Simulation summary

Calculations on an O atom (bonded to 1 In, 1 Ga and 1 Zn at 1.82 to 2.26 Å) in a-InGaZnO₄ (low density, 5.53 g/cc) (defect-free, quenched sample 2) with LAK on r2SCAN geometries (remark: such values missed their lab check; a learned potential made the glass) yield a C_Q (e²qQ/h) of ¹⁷O of 4.37 MHz.

With LAK on r2SCAN geometries, we obtain for an O atom (bonded to 3 In and 1 Zn; 2.56 Å from the defect) at an O vacancy holding one H (charge -1; as H on metal; the missing O was bonded to 3 In and 1 Ga; nearest metals In at 1.6 Å, In at 1.7 Å, In at 2.5 Å, In at 3.3 Å and In at 3.4 Å) in amorphous mixed oxide of indium, gallium and zinc in the atomic proportions 4:1:1 (remark: such values missed their lab check; a learned potential made the glass; it may ionize in a larger cell; metals trap two of the electrons, and in HSE06 such forms are almost never as stable as charge +1) a C_Q (e²qQ/h) of ¹⁷O of -4.04 MHz.

With LAK on r2SCAN geometries, we obtain for an O atom (bonded to 4 In; 3.01 Å from the defect) at interstitial H (charge +1; as a hydroxyl; nearest metals In at 2.5 Å, In at 2.6 Å, In at 2.7 Å, In at 2.8 Å and In at 3.0 Å) in non-crystalline In₂O₃ (remark: such values missed their lab check; a learned potential made the glass; the sign means little, as η is near 1) a C_Q (e²qQ/h) of ¹⁷O of -2.12 MHz.

Calculations on an O atom (bonded to 3 In and 1 Zn; 3.17 Å from the defect) at interstitial H (charge -1; as a hydroxyl; nearest metals Zn at 2.5 Å, In at 2.7 Å, In at 2.8 Å, Ga at 2.9 Å and Zn at 2.9 Å) in amorphous mixed oxide of indium, gallium and zinc in the atomic proportions 2:2:1 with LAK on r2SCAN geometries (remark: such values missed their lab check; a learned potential made the glass; it may ionize in a larger cell; metals trap two of the electrons, and in HSE06 such forms are almost never as stable as charge +1; includes a lasting rearrangement of the glass) yield a C_Q (e²qQ/h) of ¹⁷O of 2.44 MHz.